Computed values

LiNiScAsO6 in No. 146 by r²SCAN+U (remark: the magnetic order is undecided) -> total magnetic moment per atom 0.1 μ_B/atom
AcPt2Tl in P63/mmc by r²SCAN -> density 14.32 g cm⁻³, atomisation energy per atom 5.01 eV/atom, DOS(EF) 0.388 per eV per atom
olivine FePO4 in Pnma by r²SCAN+U -> density 3.77 g cm⁻³, energy relative to competing phases 9 meV atom⁻¹; vs expt.: density 3.69 g/cm³ (η, crystal structure)
Cs2Se in Pnma by rev-vdW-DF2 -> cell volume per atom 43 A^3/atom
Li3SmBi2 in No. 164 by r²SCAN -> density 7.01 g cm⁻³, energy relative to competing phases -21 meV atom⁻¹, DOS(EF) 0.02 per eV per atom
Pb7Te2Cl10 in Pm by GGA-PBE -> total magnetic moment per atom 0.0 μ_B/atom
KFe2AuTe4 in No. 3 by r²SCAN+rVV10 -> formation enthalpy -0.3 eV/atom
tetragonal ZrO2 by r²SCAN -> bulk modulus B 188 GPa; vs expt.: ZrO2 (ZrO2 type, 7-coordinated, P21/c): bulk modulus 210 GPa
RhO2H in Pnnm by r²SCAN -> formation enthalpy -1.0 eV/atom
GeH3Br in Cmc21 by r²SCAN+D4 -> lattice energy 41.3 kJ mol⁻¹, lattice energy without dispersion correction 24.0 kJ mol⁻¹
Li2PbBr4 in P4/mmm by r²SCAN+rVV10 -> total magnetic moment per atom 0.0 μ_B/atom
Cs2GeBr6 in No. 225 by HSE -> computed band gap 2.2 eV
YPtAs in P63/mmc by r²SCANh -> density 9.92 g cm⁻³
Cu3Fe4ThO12 in No. 204 by r²SCAN -> maximum local magnetic moment 3.55 Bohr magnetons, saturation magnetic polarisation Js 0.87 T, magnitude of the spin polarisation P at the Fermi energy 85 %, energy by which FM order is favored over the best competing order 18 meV per magnetic atom
KUN2 in No. 166 by r²SCAN -> cell volume per atom 17 A^3/atom
BaSi3P2S4 in No. 1 by HSE -> computed band gap 2.3 eV
Ta3Ir13 in No. 123 by GGA-PBE -> total magnetic moment per atom 0.0 μ_B/atom
Ca2Ni3O8 in No. 166 by r²SCAN+rVV10 -> formation enthalpy -1.7 eV/atom
BaSr3Co4O12 in No. 25 by r²SCAN+U -> computed smallest direct gap 1.48 eV
RbNaBe2F6 in No. 12 by r²SCAN -> formation enthalpy -3.3 eV/atom
Li2Cr2Si2O11 in No. 1 by r²SCAN -> density 2.45 g cm⁻³, energy relative to competing phases 18 meV atom⁻¹, atomisation energy per atom 5.32 eV/atom
TlAsF6 in R-3m by r²SCAN -> formation enthalpy -2.3 eV/atom
PbIr2S4 in No. 227 by r²SCAN -> shear modulus 17 GPa, elastic modulus 48 GPa
Ta3FeB3 in No. 63 by r²SCAN -> computed band gap 0.0 eV
Ac2NiPdO6 in P21/c by r²SCAN+U -> maximum local magnetic moment 1.61 Bohr magnetons, saturation magnetic polarisation Js 0.00 T, energy by which FM order is favored over the best competing order -37 meV per magnetic atom
SrAl4Te7 in No. 31 by r²SCAN+rVV10 -> density 4.43 g cm⁻³, energy relative to competing phases 58 meV atom⁻¹, atomisation energy per atom 3.62 eV/atom
LiV4O8 in No. 1 by HSE -> maximum local magnetic moment 1.49 Bohr magnetons, saturation magnetic polarisation Js 0.48 T, energy by which FM order is favored over the best competing order 8 meV per magnetic atom
K2Be(SO4)2 in No. 81 by HSE -> formation enthalpy -1.9 eV/atom; vs expt.: K2Be(SO4)2 (phase not stated): formation enthalpy -2.1305 eV/atom (298 K)
MnCrO4 in No. 65 by r²SCAN -> maximum local magnetic moment 2.43 Bohr magnetons, saturation magnetic polarisation Js 0.00 T, magnitude of the spin polarisation P at the Fermi energy 0.0 %, energy by which FM order is favored over the best competing order -14 meV per magnetic atom; vs expt.: Mn0.5Cr0.5O2 (alloy, orthorhombically distorted rutile, CaCl2 type, Pnnm): saturation moment per atom 0.107 μB
RbInSe2 in No. 119 by HSE06 under pressure (with r²SCAN+rVV10's cells and pressures) -> HSE06 band gap volume deformation potential -3.22 eV, volume deformation potential aV of the smallest direct HSE06 gap -3.20 eV
Rb2AlNbO5 in No. 187 by r²SCAN -> computed band gap 3.2 eV
KMnBiTe in No. 65 by GGA-PBE -> total magnetic moment per atom 0.0 μ_B/atom